Calculated properties

* SrLaGa8 (C2/m): DFT-PBEsol atomic volume 20.2 A^3/atom
* Ti3 W5 (Im-3m): MACE-MPA-0 (machine-learned potential) atomic volume 16.0 A^3/atom
* Cu1 Ir1 W1 (I4mm): r2SCAN+rVV10 atomic volume 13.9 A^3/atom
* LuAgO2 (P63/mmc): PET-OMat-S (machine-learned potential) atomic volume 15.7 A^3/atom
* Si4H8N2S2 (C2/c): r2SCAN+rVV10 atomic volume 13.8 A^3/atom
* C1 Hf2 N1 (P4/nmm): DFT (r2SCAN) atomic volume 12.0 A^3/atom
* C4 Cr4 Sc1 (I4/m): DFT (r2SCAN) atomic volume 10.3 A^3/atom
* YGe2 (I41/amd), -2% biaxial strain in the (001) plane: PET-OMat-S (machine-learned potential) atomic volume 21.4 A^3/atom